{"formula": "rubidium hexafluoroplatinate(IV)", "sg": "P-3m1, No. 164", "xc": "r2SCAN meta-GGA", "effective mass of electrons [m₀]": 5.70}
{"formula": "La5MgIn6", "sg": "Immm, No. 71", "xc": "r2SCAN meta-GGA", "mean Bader charge on lanthanum atoms [e]": 1.17, "mean Bader charge on magnesium atoms [e]": 1.41, "mean Bader charge on indium atoms [e]": -1.21}
{"formula": "AmO2(H2AsO4)2·H2O", "sg": "C2/c, No. 15", "xc": "r2SCAN+rVV10", "volume [Å3/atom]": 10.3}
{"formula": "LaNiAl4", "sg": "Pmma, No. 51", "xc": "r2SCAN meta-GGA", "ω_p [eV]": 3.15, "root-mean-square Fermi velocity [×10⁵ m/s]": 3.36, "bulk resistivity × electron mean free path [×10⁻¹⁶ Ω m²]": 18.3, "minimum plasma frequency [eV]": 2.84, "ω_p,max [eV]": 3.39, "best-axis ρλ [×10⁻¹⁶ Ω m²]": 16.7}
{"formula": "EuFeOSe", "sg": "P4/nmm, No. 129", "xc": "r2SCAN meta-GGA", "spectral reflectance R(λ) at 450 nm [%]": 15, "spectral reflectance R(λ) at 550 nm [%]": 24, "spectral reflectance R(λ) at 633 nm [%]": 32, "spectral reflectance R(λ) at 650 nm [%]": 31}
{"formula": "Sr2Ni3AgAs4", "sg": "P-4m2", "xc": "r2SCAN meta-GGA", "Ni–As nearest-neighbor distance [Å]": 2.40, "Ag–As nearest-neighbor distance [Å]": 2.60, "Sr–As nearest-neighbor distance [Å]": 3.23}
{"formula": "NaCl-type holmium monotelluride", "xc": "r2SCAN+rVV10", "ratio of absorption cross-section to particle volume for a small sphere suspended in water at wavelengths of 400 to 700 nm [μm²/μm³]": 33, "ratio of absorption cross-section to particle volume for a small sphere suspended in water at wavelengths of 700 to 1350 nm [μm²/μm³]": 12}
{"formula": "Ca2NiIn8", "sg": "P4/mmm, No. 123", "xc": "r2SCAN meta-GGA", "real dielectric function ε_1(633 nm)": -21, "dielectric loss factor ε″ at 633 nm wavelength": 22}
{"formula": "ZrTi2NiIr2Al3", "sg": "Amm2", "xc": "r2SCAN meta-GGA", "unsigned quadrupole coupling constant (QCC) of Ti [MHz]": 22.1, "highest pure quadrupole resonance frequency of titanium [MHz]": 4.68, "principal EFG component V_zz at the Ni site [×10²¹ V/m²]": 2.49, "η_Q(Ni)": 0.09, "unsigned quadrupole coupling constant (QCC) of Ni [MHz]": 9.75, "highest pure quadrupole resonance frequency of nickel [MHz]": 4.88}
{"formula": "Y4InSe3", "sg": "Cmmm, No. 65", "xc": "r2SCAN+rVV10", "volume [Å3/atom]": 25.2}
{"formula": "Hg2PaCl5", "sg": "I4/mmm, No. 139", "xc": "r2SCAN+rVV10", "density of states at the Fermi energy [per eV per atom]": 0.65}
{"formula": "Ca3PdAu2Sn3", "sg": "P-62m, No. 189", "xc": "r2SCAN meta-GGA", "mean Bader atomic volume of calcium [Å^3]": 13.9, "mean Bader atomic volume of palladium [Å^3]": 22.6, "mean Bader atomic volume of gold [Å^3]": 31.8, "mean Bader atomic volume of tin [Å^3]": 26.9}
{"formula": "Rb2LiYBr6 elpasolite", "sg": "Fm-3m, No. 225", "xc": "r2SCAN + SOC", "valence-band split-off energy [eV]": 0.27, "spin splitting ΔE_VB [meV]": 0.00, "spin-splitting coefficient α_VB [eV Å]": 0.00, "conduction-band split-off energy [eV]": 0.061, "spin-orbit-induced spin splitting in the conduction band [meV]": 0.00}
{"formula": "YPtGa2", "sg": "Cmcm, No. 63", "xc": "r2SCAN meta-GGA", "real dielectric function ε_1(633 nm)": 0.47, "dielectric loss factor ε″ at 633 nm wavelength": 23}
{"formula": "Ca3Ag4Si2", "sg": "C2/m, No. 12", "xc": "r2SCAN meta-GGA", "theoretical E_g [eV]": 0.00}
{"formula": "MgRuAs", "sg": "P-62m, No. 189", "case": "Mössbauer hyperfine parameters of 99Ru", "xc": "r2SCAN meta-GGA", "Ru isomer shift relative to Ru metal [mm/s]": -0.60, "quadrupolar coupling constant at the Ru nucleus [mm/s]": 0.57, "principal EFG component V_zz at the Ru site [×10²¹ V/m²]": 7.32, "η_Q(Ru)": 0.51}